First-principles data

| formula | space group | system | theory | remark | result |
|---|---|---|---|---|---|
| In<sub>2</sub>Ga<sub>4</sub>PAs<sub>5</sub> | Cm | neutral vacant indium site (VIn) (next to 2 As and 2 P), 36-atom supercell, elemental reference states | HSE06 hybrid DFT | doubtful: it includes the strain energy of another functional's geometry | E<sub>form</sub> 4.6 eV |
| CuAlSeTe | I212121 | - | r2SCAN meta-GGA | - | formation energy -0.6 eV atom⁻¹ |